Computed values

ωB97X-D3(BJ) run on gaseous WO2H(OiPr), name: hydrido(isopropoxo)dioxotungsten finished: minimum W–O distance between central atom and ligand = 1.702 angstrom, longest center-to-ligand W–O distance = 1.852 angstrom, central atom–ligand distance d(W–H) = 1.727 angstrom, smallest ∠(H–W–O) = 105 deg, maximum bond angle θ(H-W-O) = 109 deg, smallest O–W–O bond angle = 110 deg
PBE0-D3(BJ) run on gaseous W(OH)5 finished: shortest W-O distance, centre to ligand = 1.851 angstrom, longest center-to-ligand W-O distance = 1.915 angstrom, IAO net atomic charge on the central tungsten atom = 1.90 e, net Bader charge on the W center = 2.83 e
PBE0-D3(BJ) run on gaseous W(OH)6 finished: shortest W-O distance, centre to ligand = 1.879 angstrom, longest center-to-ligand W-O distance = 1.932 angstrom, IAO net atomic charge on the central tungsten atom = 2.12 e, net Bader charge on the W center = 3.26 e
ωB97X-D3(BJ) run on gaseous WOF4(OMe2)⁺, doublet, in loosely held pieces, cation of: (dimethyl ether)tetrafluorooxotungsten finished: shortest W–O distance = 1.659 angstrom, shortest W–F distance = 1.832 angstrom
ωB97X-D3(BJ) run on gaseous WO(OH)⁻, triplet, anion of: hydroxooxotungsten (remark: a ground state's spin is unsure) finished: minimum W–O distance between central atom and ligand = 1.730 angstrom, longest center-to-ligand W–O distance = 1.954 angstrom, O–W–O angle = 154 deg
ωB97X-D3(BJ) run on gaseous WO2(OH)(OtBu), name: (tert-butoxo)(hydroxo)dioxotungsten finished: minimum W–O distance between central atom and ligand = 1.707 angstrom, longest center-to-ligand W–O distance = 1.891 angstrom, smallest O–W–O bond angle = 108 deg, maximum O-W-O angle = 110 deg